Calculations on ordered NiSe₁.₅S₀.₅ (space group C2/m) (C2/m atomic arrangement with 29% mixed pairs) with BEEF-vdW (remark: doubtful: it includes the strain energy of another functional's geometry) yield an enthalpy of formation of -0.21 eV atom⁻¹.
With GGA-PBEsol, we obtain for Nb₂Al₃ (space group Cmcm) an enthalpy of formation of -0.23 eV atom⁻¹.